DFT results

Formula, Space group, System, Functional, Remark, Formation energy from the elements [eV/atom]
CuZnOS, P3m1, -, PBEsol, -, -0.73
La2Pt2Mg, P4/mbm, -, PET-OMAD-S (machine-learned potential), -, -0.99
ScRhAu₂, I4/mmm, -, HSE06, doubtful: it includes the strain energy of another functional's geometry, -0.73
InCu₃Au₄Sn₄, C2/m, -, GAM, doubtful: it includes the strain energy of another functional's geometry, 0.02
ScV₂, I4/mmm, -, HSE06, doubtful: it includes the strain energy of another functional's geometry, 0.05
SrCuO4, P-1, -, r²SCAN+D3(BJ), -, -1.31
SnPb₃Se₄, Cm, -, PET-OMat-S (machine-learned potential), doubtful: it includes the strain energy of another functional's geometry, -0.53
Mg₂AgInS₄, Cm, -, r2SCAN, -, -1.09
NaBa₂Sr₂Ta₃O₁₂, Fmmm, -, PBEsol, -, -2.95
BaGeAsP, I2₁2₁2₁, -, LDA, doubtful: it includes the strain energy of another functional's geometry, -0.57
MgLa3Al2, P4/mmm, -, WC, doubtful: it includes the strain energy of another functional's geometry, -0.24
Hf₂SnS₆, P3̄1m, "2D form, 1 monolayer", TM, doubtful: it includes the strain energy of another functional's geometry, -1.22